DFT results

1. bixbyite indium oxide (space group Ia-3, cubic), nitrogen at an interstitial site, charge 0, spin 1/2, about C1 symmetry, nucleus: In with 5 O at 2.12 to 2.24 Å and 1 N at 2.16 Å, 2.16 Å from the atom with the most spin: r2SCAN on HSE06 geometries (remark: the isotropic part lacks core polarization) isotropic ¹¹⁵In hyperfine coupling a -68.6 MHz, axial ¹¹⁵In hyperfine coupling b (A∥ = a + 2b) 6.22 MHz
2. InGaZnO4 (space group P2/m), W on In's site next to a vacancy of In, Ga and Zn ordered in rows, charge +1, spin 1/2, on the In site with 6 O at a mean 2.19 Å and the In site with 6 O at a mean 2.19 Å, about C1 symmetry, nucleus: In with 6 O at 2.12 to 2.25 Å, 2.22 Å from the atom with the most spin: HSE06 hybrid DFT (remark: the isotropic part lacks core polarization) isotropic ¹¹⁵In hyperfine coupling a -84.4 MHz, axial ¹¹⁵In hyperfine coupling b (A∥ = a + 2b) -2.21 MHz